Simulation summary

r2SCAN on HSE06 geometries predicts that a fluorine interstitial neighboring nitrogen incorporated on the oxygen sublattice in monoclinic zirconia (charge -1, spin 1/2, on the O site with 3 Zr at a mean 2.09 Å, about C1 symmetry, nucleus: Zr with 6 O at 2.05 to 2.32 Å and 1 N at 2.18 Å, 2.18 Å from the atom with the most spin) (remark: this charge is never the stable one; the isotropic part is numerically unsure by about 3 MHz; the isotropic part lacks core polarization; in a test radical the isotropic part was over 25% off the all-electron value) has a ⁹¹Zr isotropic hyperfine coupling constant of 10.7 MHz.